Calculated properties

| Compound | System | Theory | Remark | E_form [eV atom⁻¹] |
|---|---|---|---|---|
| NbReS₄ | sheet | r2SCAN | doubtful: it includes the strain energy of another functional's geometry | -1.00 |